DFT results

Crystal	Case	Functional	Remark	Energy above the wurtzite phase [meV per formula unit]
lithium and hafnium co-doped zinc blende AlN, 2.08 at.% Li and 4.17 at.% Hf on the cation sublattice	stress-free, one quasi-random Al45Hf2LiN48 cell	HSE06 on r2SCAN+rVV10 geometries	not checked against measurements	67.0
rocksalt-structured GaN with 6.25% of its cation sites taken by Zn and 2.08% by W	stress-free, one quasi-random Ga44Zn3WN48 cell	PBEsol	the same calculation in r2SCAN+rVV10 missed its lab check	789.0
ZnO in the NaCl (B1) structure with 4.17% lanthanum on the metal sites and compensating metal vacancies on 2.08% of them	stress-free, one quasi-random Zn45La2O48 cell	HSE06 on r2SCAN+rVV10 geometries	the same calculation in r2SCAN+rVV10 missed its lab check	247.2
Be-Ge co-doped h-BN-like GaN (8.33% Be, 8.33% Ge of cation sites), constrained to be planar	stress-free, one quasi-random Ga40Be4Ge4N48 cell	r2SCAN	not checked against measurements	456.7
strontium and germanium co-doped zinc blende GaN, 4.17 at.% Sr and 4.17 at.% Ge on the cation sublattice	stress-free, one quasi-random Ga44Sr2Ge2N48 cell	r2SCAN	not checked against measurements	32.6
Fe-doped zinc-blende GaN (8.33% of cations replaced)	stress-free, one quasi-random Ga44Fe4N48 cell	HSE06 on r2SCAN+rVV10 geometries	not checked against measurements; an electronic state is unsure	20.7
lithium and tantalum co-doped zinc blende GaN, 8.33 at.% Li and 8.33 at.% Ta on the cation sublattice	stress-free, one quasi-random Ga40Li4Ta4N48 cell	r2SCAN	not checked against measurements	-19.2
indium and gadolinium co-doped zinc blende AlN, 8.33 at.% In and 8.33 at.% Gd on the cation sublattice	stress-free, one quasi-random Al40In4Gd4N48 cell	r2SCAN	not checked against measurements	49.8